Q: What does optB86b-vdW give for an antiparallel bilayer of boron phosphide in Ab Cb stacking (sites labeled bottom to top, uppercase for anions and lowercase for cations) (remark: not checked against measurements)?
A: The energy relative to Ab Ba stacking is -49.07 meV per unit cell, the interlayer distance between facing atomic planes is 3.585 angstrom, the interlayer shear mode (SM) frequency for rigid layers is 34.5 cm⁻¹ and the layer-breathing phonon frequency with the layers treated as rigid is 73.2 cm⁻¹.